{"formula": "tetragonal Fe2CoNi", "sg": "P4/mmm", "xc": "SevenNet-0 (machine-learned potential)", "volume [Å3/atom]": 11.5}